Calculated properties

compound	space group	system	theory	unit-cell parameter a [angstrom]	unit-cell parameter b [angstrom]	c [angstrom]	theoretical density [g/cc]	nearest-neighbor distance averaged over all atoms [angstrom]	smallest first-neighbour distance of niobium [angstrom]
aluminum orthoniobate	Cmmm	+3% uniaxial strain along [001]	DFT-LDA	6.316	6.350	3.050	4.992	1.921	1.946